Simulation summary

Task: estimate the HSE result for a P dopant on a N site neighboring a N-site vacancy in wurtzite GaN (P6_3mc) (net spin moment: 0 μB for charge +3, 1 μB for charge +2) (remark: one charge is never the lowest (negative U); from an extrapolated curve; such barriers missed their lab check, and real ones can be far lower).
Answer: classical e⁻ capture barrier (CCD curve crossing, q_initial = +3) 1.01 eV